Simulation summary

HSE06 hybrid DFT run on Fe5Co2Rh (I4/mmm) finished: calculated Eg = 0.00 eV
r2SCAN meta-GGA run on In4AlP2As3 (010) (#8), slab thickness = 8.4 Å finished: electron affinity (EA) = 3.84 eV
r2SCAN meta-GGA run on Cu2SiSe3 (100) (#36), slab thickness = 17.2 Å finished: surface formation energy = 0.22 J m⁻²
HSE06 hybrid DFT run on Al3B2As5 (11-20) (#160), slab thickness = 5.6 Å finished: surface formation energy = 0.59 J m⁻²
HISS run on Ni3ZnAl2 (#123) finished: calculated Eg = 0.00 eV
MS0 run on In3Se4 (#166), substitutional Ir impurity at the In site (6-fold site), site fraction 1/12 (remark: doubtful: it includes the strain energy of another functional's geometry) finished: substitution energy = 1.27 eV
PET-OMat-S (machine-learned potential) run on Hf6Re2WPt3 (#65) finished: mean atomic volume = 18.0 Å^3/atom
rSCAN run on Al6PAs5 (#8), neutral Al-on-As antisite (site 2 of 3), 36-atom host supercell (remark: doubtful) finished: calculated largest eigenvalue gap in the neighborhood of the Fermi level = 0.301 eV
r2SCAN meta-GGA run on 1T-TiSe2 (P-3m1), Ca substituting for Ti, 1 in 9 (remark: doubtful: the average over energy may be far from the value at the Fermi level itself, and can even change the other way) finished: electronic DOS in a window of about ±0.4 eV centered on the Fermi energy = 0.268 states/eV per atom
BEEF-vdW run on RhPt2Zn3 (#123) finished: calculated Eg = 0.00 eV
DFT (PBEsol) run on Y2NBi (100) (#129), slab thickness = 6.8 Å finished: electronic DOS in a window of about ±0.2 eV centered on the Fermi energy = 0.257 states/eV per atom
r2SCAN meta-GGA run on Pt4Zn3Ga (#12) finished: a = 5.686 Å, lattice parameter b = 5.681 Å, unit cell dimension c = 7.618 Å
HSE06 hybrid DFT run on VPdTe4, substitutional Fe impurity at the vanadium site in a sheet, site fraction 1/6 (remark: doubtful: it includes the strain energy of another functional's geometry) finished: substitution energy = 2.02 eV
CHGNet 0.3.0 (machine-learned potential) run on Ca3NbVO8 (#8) finished: mean atomic volume = 14.7 Å^3/atom
HSE06 hybrid DFT run on Mo3S2Se4, neutral missing S atom (site 1 of 2) in a sheet, 27-atom host supercell finished: calculated largest eigenvalue gap in the neighborhood of the Fermi level = 1.292 eV, calculated energy of the lowest unoccupied state relative to the highest occupied state = 1.292 eV
HLE17 run on HfCu2 (#191) finished: electronic DOS in a window of about ±0.2 eV centered on the Fermi energy = 0.496 states/eV per atom, average Fermi velocity = 4.281 10⁵ m/s